Calculated properties

Ru in Fm$\bar{3}$m, No. 225, stretched along [210], otherwise unconstrained; r²SCAN; spacing of the Ru-Ru neighbours stretched most by the load at 0% strain in tension 2.676 Å; spacing of the Ru-Ru neighbours stretched most by the load at 1% strain in tension 2.697 Å; spacing of the Ru-Ru neighbours stretched most by the load at 2.5% strain in tension 2.728 Å; spacing of the Ru-Ru neighbours stretched most by the load at 5% strain in tension 2.782 Å